Compound, Space group, Method, Result
3R-Ta2CS2, "R-3m, no. 166", DFT (r2SCAN), ρ 8.77 g/cm³; cohesive energy per atom 6.95 eV per atom; DOS at the Fermi level 0.27 per eV per atom
MnGaO3, "C2/m, no. 12", r2SCAN+U+rVV10, ρ 5.24 g/cm³
PdRhSe2I2, C2/m, r2SCAN+rVV10, ρ 6.38 g/cm³; formation energy with respect to competing phases 32 meV atom⁻¹; cohesive energy per atom 3.46 eV per atom
LaVGe, "I4/mmm, no. 139", DFT (r2SCAN), ρ 6.19 g/cm³; cohesive energy per atom 4.75 eV per atom; DOS at the Fermi level 0.306 per eV per atom
Hf3NiCu2Al3, "P-62m, no. 189", DFT (r2SCAN), ρ 9.36 g/cm³; cohesive energy per atom 5.25 eV per atom; DOS at the Fermi level 0.39 per eV per atom
Ni7O8, "Fm-3m, no. 225", r2SCAN+U+rVV10, ρ 6.33 g/cm³; formation energy with respect to competing phases -8 meV atom⁻¹
IrTeI, F-43m, r2SCAN+rVV10, ρ 8.42 g/cm³; formation energy with respect to competing phases 37 meV atom⁻¹; cohesive energy per atom 4.07 eV per atom
SrZnBiH, P3m1, DFT (r2SCAN), ρ 6.69 g/cm³; cohesive energy per atom 2.60 eV per atom
RbZn4SbAs2, "P4mm, no. 99", DFT (r2SCAN), ρ 5.37 g/cm³; formation energy with respect to competing phases 15 meV atom⁻¹; cohesive energy per atom 2.19 eV per atom; DOS at the Fermi level 0.08 per eV per atom
YMoBO6, "P2_1, no. 4", r2SCAN+rVV10, ρ 4.66 g/cm³; cohesive energy per atom 6.57 eV per atom
LiYb2ZnSn2, "P-6m2, no. 187", DFT (r2SCAN), ρ 7.78 g/cm³; cohesive energy per atom 2.87 eV per atom; DOS at the Fermi level 1.288 per eV per atom
LiPb2NbO5, "I4mm, no. 107", vdW-DF-cx, ρ 6.90 g/cm³
Rb3NaO2, "Ibam, no. 72", DFT (PBE), ρ 3.72 g/cm³; cohesive energy per atom 2.55 eV per atom
K2Fe2MoO5, "C2, no. 5", r2SCAN+U, ρ 4.86 g/cm³; formation energy with respect to competing phases 197 meV atom⁻¹
Cs2Rh3Nb3Te12, P1, r2SCAN+rVV10, ρ 5.71 g/cm³; formation energy with respect to competing phases 31 meV atom⁻¹; cohesive energy per atom 4.10 eV per atom
PbGeTe2, "R3m, no. 160", DFT (PBE), ρ 7.05 g/cm³; formation energy with respect to competing phases 26 meV atom⁻¹; cohesive energy per atom 3.10 eV per atom